## CoI₂* → CoI* + I* on Co(0001)
r2SCAN+rVV10//rev-vdW-DF2 results
remark: the same calculation in rev-vdW-DF2 missed its lab check; no saddle was found on the path
energy of the proposed path's top above the adsorbed reactant: 0.30 eV

## one Hf atom on free-standing graphene with a 21.8° tilt boundary of pentagons and heptagons
RPBE on r2SCAN+rVV10 geometries results
remark: not checked against measurements; assumes that the spin changes freely
barrier to pass through the sheet from where it lands: 3.82 eV

## Si-O bond breaking by NH₃(aq) in SiO₂ modeled as a Si(OSiH₃)₂F-OSiH₃ cluster, with 3 extra explicit water molecules and 1 M etchant, via an associative route
ωB97M-V/C-PCM//B3LYP-D4 results
remark: this method missed its lab check
Gibbs energy of the third intermediate relative to the separated reactants (adduct, 25 °C): 68.3 kJ/mol
Gibbs energy of the fourth intermediate relative to the separated reactants (adduct, 25 °C): 68.3 kJ/mol
Gibbs energy of the product complex relative to the separated reactants (25 °C): 40.2 kJ/mol

## Heusler Rh₂CuSn, r2SCAN-relaxed structure
r2SCAN + spin-orbit coupling results
ballistic conductance per area (across the (001) plane): 0.581 ×10¹⁵ S/m²
ballistic conductance per area (across the (110) plane): 0.531 ×10¹⁵ S/m²
ballistic conductance per area (across the (111) plane): 0.550 ×10¹⁵ S/m²

## Si (space group P63/mmc), slip by 1/3[-12-10] on (10-10), between atomic planes 1.11 Å apart, between its closer planes
PBEsol on r2SCAN geometries results
remark: not checked against measurements
unstable stacking fault energy (also relaxed sideways): 1993 mJ/m²

## the aqueous equilibrium [MoO2(C2O4)(OH)(H2O)]⁻ ⇌ [MoO3(C2O4)]²⁻ + H2O + H⁺, ligand, in any protonation state: oxalate
LC-ωPBE-D3(BJ)/SMD//B3LYP-D4 with no outer waters and a literature proton hydration energy results
remark: the same calculation in ωB97M-V/SMD missed its lab check; the method's mean absolute error on like measurements is 4.1 log units
pKa at 25 °C: 5.3

## amorphous-phase InGaZnO₄, In atom (with a share of the trapped electrons; neighbours O at 2.13, 2.18, 2.22 and 2.23 Å; nearest metal Ga at 2.63 Å; 2.56 Å from the defect) at interstitial H (charge -1; as a hydroxyl; nearest metals Zn at 2.3 Å, Ga at 2.3 Å, In at 2.6 Å, Ga at 2.7 Å and Ga at 3.2 Å)
HSE06 on r2SCAN geometries results
remark: such values missed their lab check, which had only other elements; a learned potential made the glass; it may ionize in a larger cell; metals trap two of the electrons, and in HSE06 such forms are almost never as stable as charge +1; includes a lasting rearrangement of the glass; the sign means little, as η is near 1
quadrupole coupling C_Q of ¹¹⁵In: 230 MHz
field-gradient asymmetry η: 0.86

## (101) surface of α-cristobalite SiO₂ with a single-silanol density of 4.9 nm⁻², Al atom (in C2H6AlO3; bonded to 2 C, and to 2 O of the surface) of the adsorbed product of the step O-AlMe2* + O3 → O-AlMe(CH2-OOOH)* (earlier: AlMe3 monomer binds at O-H and loses Me as CH4), adsorbed at an areal density of 0.61/nm²
r2SCAN+rVV10 results
remark: the product may have lower forms
shortest bond length Al-C: 1.96 Å
longest bond length Al-C: 2.00 Å
shortest bond length Al-O (to the surface): 1.76 Å
longest bond length Al-O (to the surface): 1.94 Å
height above the adsorbate-free surface's top heavy atom: 0.9 Å

## monoclinic (P21/c) Hf0.5Zr0.5O2 with Er on 6.25% of the cation sites and compensating vacancies on 1.56% of the O sites, clamped to the polar phase's (001) plane at +2% biaxial strain, in its own lowest orientation, one quasi-random Hf15Zr15Er2O63 cell
r2SCAN+rVV10 results
effective coordination number of O: 3.4
mean bond length of O: 2.136 Å

## In-Ga-Zn oxide (amorphous, 5:1:6 metal atomic ratio), Zn atom (bonded to 4 O; 2.96 Å from the defect) at interstitial H (charge +1; as a hydroxyl; nearest metals Zn at 2.5 Å, In at 2.5 Å, Ga at 2.6 Å, Zn at 2.7 Å and Zn at 3.0 Å)
r²SCAN results
remark: not checked against measurements; a learned potential made the glass; includes a lasting rearrangement of the glass; without the cell's charged background, about 0.2 eV higher per unit of positive charge; with the core hole its sign may differ
initial-state Zn 1s binding-energy shift (relative to its element's mean in the defect-free film): -0.22 eV
initial-state Zn 1s binding-energy shift (relative to the same atom without the defect): -0.16 eV

## HfO₂ on InGa₃Zn₂O₈ (both amorphous), O atom (bonded to 2 Ga at 1.87 to 1.89 Å, 1 Zn at 2.13 Å and 1 In at 2.48 Å; 2.8 Å from the defect's centre; 5.0 Å into the amorphous InGa3Zn2O8 from the interface) at an O vacancy (charge +2; 2.5 Å into the amorphous InGa3Zn2O8 from the interface) in a stack
HSE06 ΔSCF results
remark: atoms' shifts narrowly missed their lab check; one small model of the interface; includes a wider rearrangement of the stack
core-level O 1s binding-energy shift (relative to the same atom without the defect): 0.96 eV

## the gas-phase ligand exchange Mo(N(CH3)2)4 + SiH2Cl2 → Mo(N(CH3)2)3Cl + SiH2ClN(CH3)2
r2SCAN-D4//ωB97X-D3(BJ) results
remark: not checked against measurements
reaction enthalpy at 298 K: -43.4 kJ/mol